## Y3PdZn2 (P4/mmm)
HISS results
N(E) within ~0.2 eV of EF: 0.489 states/eV per atom

## Cu2FeCl4 (I-42m)
HSE03 results
calculated energy gap: 2.65 eV

## RbScZnBr4Cl2 (C2)
DFT-HSE06 results
avg. distance from Br to its 2 NNs: 2.641 Å
avg. distance from Cl to its 2 NNs: 2.500 Å

## Fe2Al3 (P-3m1)
optB88-vdW results
remark: not the ground state; doubtful: it includes the strain energy of another functional's geometry
ΔEf: -0.28 eV per atom

## Ag2ZnPbS4 (I-4)
PET-OMat-S (machine-learned potential) results
lowest optical-branch frequency at the BZ center (negative for an imaginary mode): 33.94 cm⁻¹
average κL at 300 K: 1.532 W/mK
phonon thermal conductivity κph in the plane normal to c at 300 K: 1.551 W/mK
lattice thermal conductivity in the c direction at 300 K: 1.495 W/mK
κl,avg (300 K, no isotope scattering): 1.536 W/mK

## Sc3ZnGa2 (P4/mmm)
DFT-HSE06 results
ΔEf: -0.58 eV per atom

## NaGaGeO4 (I-4)
DFT-r2SCAN results
volume: 14.3 A^3/atom

## Ge3C (P3m1)
SCAN results
N(E) within ~0.2 eV of EF: 0.149 states/eV per atom

## CdSbAs (R3m)
DFT-HSE06 results
N(E) within ~0.4 eV of EF: 0.344 states/eV per atom

## Lu2AsBi (R-3m), (0001) biaxial strain, ε = +2.4%
HISS results
volume: 27.1 A^3/atom

## Hf2ZrVN2 (Pm)
PBEsol+DMFT results
maximum long-time d-shell magnetic moment in the paramagnetic phase: 0.303 Bohr magnetons
maximum instantaneous local moment of a d shell: 1.870 Bohr magnetons
m*/m_band: 1.194

## WNi3Pt (Cm)
DFT-PBEsol results
N(E) within ~0.4 eV of EF: 0.963 states/eV per atom
Voigt–Reuss–Hill shear modulus: 109.5 GPa
E_VRH: 290.1 GPa
highest Gamma-point phonon wavenumber of the calculated cell: 251.9 cm⁻¹
enthalpy of mixing ΔH_mix from the I4/m end members WNi4 and WPt4: -29.64 meV per atom
Poisson's ratio (Hill): 0.324